First-principles data

S migration along the N-terminated Cu(111)/TiN(111) coincidence interface, near-coincidence 4:3 cell, rotated through 30°, TiN layer under -2.4% and -2.4% in-plane strain | RPBE (remark: the same calculation in r2SCAN missed its lab check; an idealized interface) | migration barrier of the S_Cu–V_Cu complex in the [-101] direction: 0.13 eV | migration barrier of the S_Cu–V_Cu complex in the [1-21] direction: 0.13 eV
S diffusion along the coherent interface of Cu(111) with two sheets of h-BN, matched at 1:1 surface cells, rotated by 0°, BN strained by 0.7% and 0.7% | r2SCAN+rVV10 (remark: the same calculation in r2SCAN missed its lab check; an idealized interface) | migration barrier of the S_Cu–V_Cu complex in the [-101] direction: 0.55 eV | migration barrier of the S_Cu–V_Cu complex in the [1-21] direction: 0.55 eV | S interstitial(cy) migration barrier along [-101]: 0.07 eV | S interstitial(cy) migration barrier along [1-21]: 0.07 eV